Simulation summary

Task: estimate the r2SCAN+U+V (U and V by linear response) result for Ti₅Ni₃Cl₂₄ in C2/m, #12 (element: Ti).
Answer: largest moment of an atom by r2SCAN+U+V 1.72 μB